DFT results

Calculations on AgZnSbSe2 (P21/m) with HSE06 hybrid DFT yield a calculated minimum direct band gap of 1.007 eV.
Calculations on TiCl$_2$ (Fmm2) with OFR2 yield a calculated minimum direct band gap of 1.143 eV.
With HSE06 hybrid DFT, we obtain for SrSbAsO$_6$ (P312) (strained +4.5% in shear between [1$\bar{1}$00] and [0001]) a calculated minimum direct band gap of 5.165 eV and a median energy of optical excitations of 11.95 eV.
With DD-r²SCANH, we obtain for CHI$_3$ (P6$_3$) (external pressure of 3 GPa) a calculated minimum direct band gap of 3.463 eV.
With DFT (PBEsol), we obtain for CBr$_2$Se$_4$ (Pna2$_1$) a calculated minimum direct band gap of 1.303 eV.
Calculations on C$_{34}$H$_{16}$ (P2$_1$/c) (-2.25% isotropic strain within the (001) plane) with RS-DDH yield a calculated minimum direct band gap of 2.772 eV.
Calculations on CdIn$_4$P$_4$S (R3m) with PBEsol+D3 yield a calculated minimum direct band gap of 0.555 eV.
Calculations on Mg$_2$Y$_2$O$_5$ (P6$_3$/mmc) with DFT (PBEsol) yield a calculated minimum direct band gap of 2.877 eV.